First-principles data

[ωB97M-V/SMD//B3LYP-D4] OH⁻-mediated Mo–O bond scission in the MoO3 model cluster MoO2(OH)-OMoO2OH in water, 6 further explicit waters, etchant at 1 mol/L, hydrolysis (remark: this method missed its lab check; includes the metal's uptake of water; the metal may hold too few waters; forms with a further bridge, which can be much lower, were left out): Gibbs energy of the reactant complex relative to the separated reactants (25 °C) = -100.1 kJ/mol, Gibbs energy of the transition state relative to the separated reactants (Mo-O breaks, 25 °C) = -58.8 kJ/mol, Gibbs energy of the product complex relative to the separated reactants (25 °C) = -75.0 kJ/mol
[ωB97M-V/C-PCM//B3LYP-D4] the aqueous cleavage of the Si-C bond of SiF3-C6H5 (a cluster model of a low-k film, as made or after a plasma) by acid hydrolysis with H3O⁺, 3 further explicit waters, etchant at 1 mol/L, associative path (remark: this method missed its lab check; probably too high, as the hydronium must stay beside the bond): Gibbs energy of the reactant complex relative to the separated reactants (25 °C) = 43.0 kJ/mol, Gibbs energy of the first transition state relative to the separated reactants (Si-O forms, 25 °C) = 73.4 kJ/mol, Gibbs energy of the intermediate relative to the separated reactants (adduct, 25 °C) = 78.9 kJ/mol, Gibbs energy of the second transition state relative to the separated reactants (Si-C breaks and 2 H transfers, 25 °C) = 158.5 kJ/mol, Gibbs energy of the product complex relative to the separated reactants (25 °C) = -30.0 kJ/mol
[ωB97M-V/C-PCM//B3LYP-D4] the aqueous cleavage of the Hf-N bond of HfF3-NHHf(OH)3 (a cluster model of the oxidised surface of a nitride of Hf) by acid hydrolysis with H3O⁺, 3 further explicit waters, etchant at 1 mol/L, hydrolysis (remark: this method missed its lab check; includes the metal's uptake of water; the metal may hold too few waters; forms with a further bridge, which can be much lower, were left out): Gibbs energy of the reactant complex relative to the separated reactants (25 °C) = -262.6 kJ/mol, Gibbs energy of the transition state relative to the separated reactants (Hf-N breaks, 25 °C) = -179.0 kJ/mol, Gibbs energy of the product complex relative to the separated reactants (25 °C) = -288.3 kJ/mol
[ωB97M-V/C-PCM//B3LYP-D4] aqueous oxidation of the Si-As bond of SiF3-AsH2 (a cluster model of arsenic-doped silicon) by peracetic acid, 3 further explicit waters, etchant at 1 mol/L, multistep oxidation (remark: this method missed its lab check): Gibbs energy of the reactant complex relative to the separated reactants (25 °C) = 35.2 kJ/mol, Gibbs energy of the first transition state relative to the separated reactants (Si-O forms and H transfer, 25 °C) = 47.2 kJ/mol, Gibbs energy of the intermediate relative to the separated reactants (adduct, 25 °C) = 39.0 kJ/mol, Gibbs energy of the second transition state relative to the separated reactants (As-O forms, Si-As breaks, O-O breaks and H transfer, 25 °C) = 74.3 kJ/mol, Gibbs energy of the product complex relative to the separated reactants (25 °C) = -372.5 kJ/mol
[LC-ωPBE-D3(BJ)/SMD//B3LYP-D4] H2F3⁻-mediated Si–N bond breaking in the Si(OH)F2-NHSiH3 cluster model of silicon nitride in water, 3 further explicit waters, etchant at 1 mol/L, associative path (remark: this method missed its lab check): Gibbs energy of the reactant complex relative to the separated reactants (25 °C) = 19.2 kJ/mol, Gibbs energy of the first transition state relative to the separated reactants (Si-F forms, 25 °C) = 34.6 kJ/mol, Gibbs energy of the first intermediate relative to the separated reactants (adduct, 25 °C) = 4.7 kJ/mol, Gibbs energy of the second transition state relative to the separated reactants (2 H transfers, 25 °C) = 11.4 kJ/mol, Gibbs energy of the second intermediate relative to the separated reactants (adduct, 25 °C) = -12.5 kJ/mol, Gibbs energy of the product complex relative to the separated reactants (25 °C) = -46.1 kJ/mol
[PBE0-D3(BJ)/SMD//B3LYP-D4] HF2⁻-mediated Si–O bond scission in the SiO2 model cluster SiF3-OSiH3 in water, 2 further explicit waters, etchant at 1 mol/L, associative path (remark: this method missed its lab check): Gibbs energy of the reactant complex relative to the separated reactants (25 °C) = 28.6 kJ/mol, Gibbs energy of the first intermediate relative to the separated reactants (adduct, 25 °C) = -14.6 kJ/mol, Gibbs energy of the second transition state relative to the separated reactants (Si-F forms and H transfer, 25 °C) = 5.2 kJ/mol, Gibbs energy of the second intermediate relative to the separated reactants (adduct, 25 °C) = -1.7 kJ/mol, Gibbs energy of the third transition state relative to the separated reactants (2 H transfers, 25 °C) = 2.6 kJ/mol, Gibbs energy of the third intermediate relative to the separated reactants (adduct, 25 °C) = -30.5 kJ/mol
[DLPNO-CCSD(T)/CBS//B3LYP-D4 plus ωB97M-V/SMD solvation] Si-H bond of Si(OH)3-H cleaved by HF with H3O⁺ in water, 3 further explicit waters, etchant at 1 mol/L, its parts already together, associative path (remark: this method missed its lab check): Gibbs energy of the reactant complex relative to the separated reactants (25 °C) = 26.8 kJ/mol, Gibbs energy of the first transition state relative to the separated reactants (Si-F forms and H transfer, 25 °C) = 67.5 kJ/mol, Gibbs energy of the intermediate relative to the separated reactants (adduct, 25 °C) = 52.2 kJ/mol, Gibbs energy of the second transition state relative to the separated reactants (Si-H breaks and H transfer, 25 °C) = 77.3 kJ/mol, Gibbs energy of the product complex relative to the separated reactants (25 °C) = -92.5 kJ/mol
[LC-ωPBE-D3(BJ)/SMD//B3LYP-D4] the aqueous cleavage of the Si-O bond of Si(OH)2-O in the ring Si(OH)2O(SiH2O) (a cluster model of strained SiO2) by H2PO4⁻, 3 further explicit waters, etchant at 1 mol/L, associative path (remark: this method missed its lab check): Gibbs energy of the reactant complex relative to the separated reactants (25 °C) = -1.7 kJ/mol, Gibbs energy of the first transition state relative to the separated reactants (Si-O forms, 25 °C) = 5.1 kJ/mol, Gibbs energy of the intermediate relative to the separated reactants (adduct, 25 °C) = -18.4 kJ/mol, Gibbs energy of the second transition state relative to the separated reactants (Si-O breaks, 25 °C) = -8.4 kJ/mol, Gibbs energy of the product complex relative to the separated reactants (25 °C) = -99.6 kJ/mol
[ωB97M-V/C-PCM//B3LYP-D4] OH⁻-mediated Si–Ge bond scission in the SiGe model cluster Si(GeH3)(SiH3)(OH)-GeH3 in water, 3 further explicit waters, etchant at 1 mol/L, associative path (remark: this method missed its lab check): Gibbs energy of the reactant complex relative to the separated reactants (25 °C) = -17.1 kJ/mol, Gibbs energy of the first transition state relative to the separated reactants (Si-O forms, 25 °C) = 31.8 kJ/mol, Gibbs energy of the first intermediate relative to the separated reactants (adduct, 25 °C) = -7.9 kJ/mol, Gibbs energy of the second intermediate relative to the separated reactants (with the bond broken and a new group on the center, 25 °C) = -29.6 kJ/mol, Gibbs energy of the third transition state relative to the separated reactants (H transfer, 25 °C) = -14.2 kJ/mol, Gibbs energy of the product complex relative to the separated reactants (25 °C) = -82.2 kJ/mol
[LC-ωPBE-D3(BJ)/SMD//B3LYP-D4] wet-etch step in which HF in water breaks the Si-Ge bond of the SiGe cluster model Si(GeH3)(OH)2-GeH3, 1 further explicit water, etchant at 1 mol/L, associative path (remark: this method missed its lab check): Gibbs energy of the reactant complex relative to the separated reactants (25 °C) = 23.2 kJ/mol, Gibbs energy of the first transition state relative to the separated reactants (Si-F forms and 2 H transfers, 25 °C) = 84.4 kJ/mol, Gibbs energy of the intermediate relative to the separated reactants (adduct, 25 °C) = 58.8 kJ/mol, Gibbs energy of the second transition state relative to the separated reactants (Si-Ge breaks and H transfer, 25 °C) = 93.8 kJ/mol, Gibbs energy of the product complex relative to the separated reactants (25 °C) = -94.0 kJ/mol
[ωB97M-V/SMD//B3LYP-D4] the aqueous cleavage of the Si-Si bond of SiH2(OH)-SiH3 (a cluster model of silicon) by OH⁻ with N(CH3)4⁺, 3 further explicit waters, etchant at 1 mol/L, its parts already together, associative path (remark: this method missed its lab check): Gibbs energy of the reactant complex relative to the separated reactants (25 °C) = -22.4 kJ/mol, Gibbs energy of the first transition state relative to the separated reactants (Si-O forms, 25 °C) = 30.7 kJ/mol, Gibbs energy of the first intermediate relative to the separated reactants (adduct, 25 °C) = -0.2 kJ/mol, Gibbs energy of the second transition state relative to the separated reactants (Si-Si breaks, 25 °C) = 11.1 kJ/mol, Gibbs energy of the second intermediate relative to the separated reactants (with the bond broken and a new group on the center, 25 °C) = -20.6 kJ/mol, Gibbs energy of the third transition state relative to the separated reactants (H transfer, 25 °C) = -20.0 kJ/mol
[PBE0-D3(BJ)/SMD//B3LYP-D4] wet-etch cleavage of the B–N linkage in B(NH2)(OH)–NHB(NH2)2 by H3PO4 in aqueous solution, a cluster model for boron nitride, 3 further explicit waters, etchant at 1 mol/L, associative path (remark: this method missed its lab check): Gibbs energy of the reactant complex relative to the separated reactants (25 °C) = -6.1 kJ/mol, Gibbs energy of the first transition state relative to the separated reactants (B-O forms and H transfer, 25 °C) = 19.2 kJ/mol, Gibbs energy of the first intermediate relative to the separated reactants (adduct, 25 °C) = -31.5 kJ/mol, Gibbs energy of the second transition state relative to the separated reactants (2 H transfers, 25 °C) = -12.9 kJ/mol, Gibbs energy of the second intermediate relative to the separated reactants (adduct, 25 °C) = -44.3 kJ/mol, Gibbs energy of the third transition state relative to the separated reactants (B-N breaks, 25 °C) = 1.8 kJ/mol